First-principles data

- BeCe2As2Te (space group P-6m2), at 3 GPa: DFT (PBEsol) volume strain εV -6.025 %
- TiSiO4 (space group P-3m1), at 4 GPa: r2SCAN meta-GGA volume strain εV -3.171 %
- Ni2AsSb (space group P-6m2), at 4 GPa: DFT (PBEsol) volume strain εV -2.631 %
- Fe2Co2N (space group P4/mmm), at 5 GPa: DFT (PBE) volume strain εV -2.294 %
- Mo2Ru3 (space group P-3m1), at 5 GPa: r2SCAN meta-GGA volume strain εV -1.635 %
- Bi2STe2 (space group R3m), at 4.5 GPa: PBE+D3(BJ) volume strain εV -8.054 %
- PbZnS2 (space group R-3m), at 6 GPa: DFT (PBE) volume strain εV -7.315 %
- Cs2CaSnBr6 (space group P4/mmm), at 0.5 GPa: DFT (PBE) volume strain εV -2.413 %